the gas-phase dissociation BCl2(OSiMe3)⁺ → BCl(OSiMe3)⁺ + Cl | ωB97M-V//ωB97X-D3(BJ) (remark: not checked against measurements) | ΔE_diss(0 K): 1.29 eV